DFT results

Task: estimate the DD-PBE0 result for interstitial O in amorphous In-Ga-Zn-O with an In:Ga:Zn atomic ratio of 10:1:1 (at a site where it rests at charge 0 as a peroxide ion, with O bonded to Zn at 2.00 Å, In at 2.14 Å, and O bonded to In at 2.17 Å, In at 2.41 Å) (remark: a learned potential made the glass; not checked against measurements, and a related check on crystals missed; one site in one model).
Answer: transition level below conduction band (0/-2) 0.89 eV and transition level above valence band (0/-2) 1.81 eV

Task: estimate the ωB97X-D3(BJ) result for the TS for the gas-phase reaction of H2O with Si(OCH3)(OSiH3)3 to give Si(OH)(OSiH3)3 and CH3OH (singlet path; second reactant: a molecular model of a methoxy group; surface modeled: silica).
Answer: magnitude of the imaginary frequency 161 cm-1 and total Hirshfeld charge on the first reactant's atoms 0.39 e

Task: estimate the scalar-relativistic ωB97M-V result for the technetium–iridium neutral-atom pair in isolation (lowest electronic state found, head-on collision, by centre-of-mass energy) (remark: not checked against measurements; lacks spin-orbit coupling, which matters here).
Answer: distance of closest approach (at 1 eV) 1.749 Å, distance of closest approach (at 3 eV) 1.683 Å, distance of closest approach (at 10 eV) 1.555 Å, distance of closest approach (at 30 eV) 1.388 Å and distance of closest approach (at 100 eV) 1.169 Å

Q: What does rev-vdW-DF2 give for subsurface interstitial O under the Si-terminated NiSi2(111) surface (the most weakly bound atom of an adsorbed layer of 5.9 O atoms/nm² (3 per cell), with the others left on the surface, most stable site 2.58 to 5.16 Å deep) (remark: this method missed its lab check on pure metals; the layer reconstructs the surface, and other reconstructions may be lower; reference state: metastable, as a structure with a displaced host atom lies lower)?
A: The energy relative to O on the surface is 1.62 eV.